Simulation summary

tetragonal aluminum monoxide (I4/mmm) was studied in GW (G₀W₀@PBEsol), where its computed band gap equals 4.2 eV.